First-principles data

* Bi2Ba3Sb4 (C2/c, no. 15): DFT (r2SCAN) (remark: doubtful: it includes the strain energy of another functional's geometry) formation energy -0.74 eV per atom
* IrSrBaO4 (Cmmm, no. 65): DFT-PBEsol formation energy -2.00 eV per atom
* MoWTiSe6 (P3m1, no. 156): DFT-PBEsol (remark: doubtful: it includes the strain energy of another functional's geometry) formation energy -0.74 eV per atom
* Ir6NbTi5 (Immm, no. 71): BLYP formation energy -0.92 eV per atom
* InCo2 (P6_3/mmc, no. 194): DFT-PBEsol formation energy 0.30 eV per atom
* Ti2Zr2C3N (R-3m, no. 166): hybrid DFT (HSE06) (remark: doubtful: it includes the strain energy of another functional's geometry) formation energy -1.18 eV per atom
* CsRbCu2F6 (I422): DFT (LDA) (remark: doubtful: it relaxed to a cell whose proportions differ from the given one's by over 8%) formation energy -2.47 eV per atom
* InCd2SbO6 (R3, no. 146): revTPSS (remark: doubtful: it includes the strain energy of another functional's geometry) formation energy -1.38 eV per atom
* Tl4RhLaSi2 (P4/mmm, no. 123): DFT (r2SCAN) formation energy -0.09 eV per atom
* MgHg2PbTe4 (R3m, no. 160): DFT (LDA) formation energy -0.27 eV per atom
* Cu2Nb (Immm, no. 71): DFT (r2SCAN) formation energy 0.11 eV per atom
* ordered PbS0.2Se0.8 (I4/m, no. 87): PET-OMat-S (machine-learned potential) formation energy -0.56 eV per atom
* Co3RuTa2 (R-3m, no. 166): DFT-PBEsol formation energy -0.21 eV per atom
* MgPd6Ga (P4/mmm): DFT (r2SCAN) formation energy -0.46 eV per atom
* AuZn2Ge (P4/mmm): hybrid DFT (HSE06) (remark: doubtful: it includes the strain energy of another functional's geometry) formation energy 0.04 eV per atom
* H3Te2 (P1, no. 1): RPA@r²SCAN (remark: doubtful: it includes the strain energy of another functional's geometry) formation energy 0.22 eV per atom
* Ge2SeTe (Cm): vdW-DF2 (remark: doubtful: it includes the strain energy of another functional's geometry) formation energy -0.10 eV per atom
* infinite-layer NiYO2: RPA@r²SCAN (remark: doubtful: it includes the strain energy of another functional's geometry) formation energy -2.33 eV per atom
* Sn2VS4Te2 (Cm): rev-vdW-DF2 formation energy -0.46 eV per atom
* Co3Cr3C (Fd-3m, no. 227): DFT-PBE formation energy 0.08 eV per atom
* ordered LaIn0.25Ga0.75O3 (P-1, no. 2): DFT-PBEsol formation energy -2.75 eV per atom
* NiAuSn8 (C222): DFT (LDA) (remark: doubtful: it includes the strain energy of another functional's geometry) formation energy -0.12 eV per atom
* C9H14F6N2O4 (P21): DFT (LDA) (remark: doubtful: it includes the strain energy of another functional's geometry) formation energy -0.90 eV per atom
* MoBaAsO6 (P-31c, no. 163): DFT (r2SCAN) formation energy -2.21 eV per atom
* Mg2GeTe4 (I-42m, no. 121): revTPSS formation energy -0.49 eV per atom
* CdCu2Nd2 (Immm, no. 71): DFT-PBEsol formation energy -0.19 eV per atom
* Ru4W4Ta (I4/mmm, no. 139): r²SCAN+rVV10 formation energy 0.11 eV per atom
* Ni4Si (P4/nmm): GAM (remark: doubtful: it includes the strain energy of another functional's geometry) formation energy -0.22 eV per atom
* Fe5BSi2 (I4/mcm, no. 140): PET-OMat-S (machine-learned potential) formation energy -0.34 eV per atom
* Rh3Ni3Cu (Cm): hybrid DFT (HSE06) (remark: doubtful: it includes the strain energy of another functional's geometry) formation energy -0.08 eV per atom
* Rh3IrZr2 (R-3m, no. 166): DFT-PBEsol formation energy -0.64 eV per atom
* LiScBaTe3 (P2_1/m, no. 11): DFT (LDA) (remark: doubtful: it includes the strain energy of another functional's geometry) formation energy -1.38 eV per atom